Simulation summary

compound & symmetry & experiment & functional & formation enthalpy [eV per atom] \\
\hline
K4Au7Ge2 & R-3m & - & DFT-PBE & -0.4 \\
NiFe₂VO₆ & No. 5 & - & DFT-r2SCAN & -1.8 \\
KFeGe2O6 & Fdd2 & - & r²SCAN+U & -1.8 \\
ZnFeVO₄ & No. 74 & - & r²SCAN+U & -2.0 \\
MnSc₂S₄ & No. 227 & - & DFT-PBE & -1.6 \\
CuRuF₈ & No. 2 & - & DFT-r2SCAN & -1.7 \\
RbKZnBr₄ & No. 63 & - & DFT-r2SCAN & -1.6 \\
TaCo₂Ir & No. 139 & - & DFT-r2SCAN & -0.2 \\
Li₆B₅C₇ & No. 189 & - & DFT-PBE & -0.3 \\
EuTaO2N & P4/mmm & - & DFT-r2SCAN & -2.6 \\
MgO (magnesium oxide) & No. 225 & formation enthalpy = -601.49 kJ/mol, or -3.117 eV/atom (periclase, 298 K, calorimetry) & r²SCANh & -3.0 \\
hexagonal yttrium orthoferrite & No. 194 & - & r²SCAN+U & -2.8 \\
LaMnPdSi2 & I-4m2 & - & DFT-r2SCAN & -0.8 \\
Ba₄Fe₃TiO₁₂ & No. 8 & - & DFT-r2SCAN & -2.5 \\
Tl₂YBiSe₄ & No. 15 & - & r²SCAN+rVV10 & -1.1 \\
AlSiP₃ & No. 62 & - & DFT-r2SCAN & -0.3 \\
Ba₂CrMoO₆ & No. 186 & - & DFT-r2SCAN & -2.7 \\
MgH2F4 & Fdd2 & - & r²SCAN+rVV10 & -2.6 \\
OsN₂Br₂ & No. 42 & - & rev-vdW-DF2 & 0.4 \\
La₃V₄O₁₂ & No. 204 & - & DFT-PBE & -2.8 \\
Rb₂ZnCo₂Se₄ & No. 134 & - & DFT-r2SCAN & -0.8 \\
Cu₂MgS₂ & No. 72 & - & HSEsol & -0.7 \\
BaGdCuTe2Se & Cmcm & - & DFT-r2SCAN & -1.6 \\
KLiBeO2 & Pbcm & - & r²SCAN+rVV10 & -2.2 \\
CsNi(SeH)Se & No. 11 & - & r²SCAN+rVV10 & -0.6 \\
Sc2O3 & C2/c & Sc2O3 (Ia-3): formation enthalpy = -1909.9 kJ/mol (298 K) & DFT-PBE & -3.4 \\
CaMoN₂ & No. 122 & - & DFT-PBE & -0.5 \\
SrMnIrO₆ & No. 163 & - & DFT-r2SCAN & -1.8 \\
RhPdGa & No. 62 & - & DFT-r2SCAN & -0.6 \\
Li₄Ba₇Co₄O₁₇ & No. 215 & - & r²SCAN+U & -2.1 \\
CuCr2Se3Cl & P41 & - & r²SCANh & -0.9 \\
Ca₃Rh₈B₆ & No. 69 & - & DFT-r2SCAN & -0.7 \\